Calculated properties

## HfVSe4 (Pc), +1.5% biaxial strain in the (001) plane
PBEsol results
distance from selenium to the furthest atom in its first coordination sphere: 2.867 Å
ε_⊥ (normal to the (001) plane): -1.413 %

## KMnCO3F (P-6m2)
r²SCAN+rVV10 results
remark: not the ground state
reciprocal of the direction-averaged inverse hole effective mass: 2.127 mₑ
maximum site-projected spin moment: 4.620 μB